Calculated properties

crystal  symmetry  case  theory  remark  result
Ni2Lu5Sb  I4/mcm  -  r2SCAN meta-GGA  -  density 10.34 g cm⁻³; energy above the convex hull of competing phases 1 meV per atom; E_coh per atom 4.75 eV per atom; DOS(EF) 0.75 per eV per atom
Ni3Zr3Sb4  I-43d  -  strained cells' levels (r2SCAN, without spin-orbit coupling)  -  CBM deformation potential E_def 0.7 eV
ZnHf5Sb3  P63/mcm  -  r2SCAN+rVV10  -  formation energy per atom -0.60 eV per atom
TiMnMg4O8  P2/m  -  r2SCAN+U  -  magnetic moment 0.00 μB/atom
olivine-type Mg2SiS4  Pnma  -  r2SCAN+rVV10  -  κL along the highest-κ direction at 300 K (r2SCAN, BTE) 7.32 W/m·K; isotope effect P = κ_pure/κ_nat − 1 on the lattice thermal conductivity at 300 K in vdW-corrected r2SCAN 1.8 %
osbornite (TiN)  -  -  r2SCAN meta-GGA  -  E(first peak) − E(first inflection) 1.7 eV
Sc7Ga2Te2  C2/m  -  DFT (PBEsol)  -  density 4.90 g cm⁻³; energy above the convex hull of competing phases 28 meV per atom; DOS(EF) 1.13 per eV per atom
Sc2C  P-3m1  -  r2SCAN meta-GGA  -  volume 18.1 A^3/atom
HfPbS3  Pnma  (103) slab  r2SCAN+rVV10  perhaps lowered by a distortion  surface energy σ 0.40 J/m2
CuCr2O4  I41/amd  -  r2SCAN+U, with HSE06's ε∞  -  εs 31.3
GaNiLi2  F-43m  compare: mixture  RPBE  -  GGA-RPBE atomic volume 13.27 A^3/atom; ΔEf (RPBE) -0.269 eV per atom
CaGeO3  I41/a  (100) surface  r2SCAN meta-GGA  -  surface energy σ 2.11 J/m2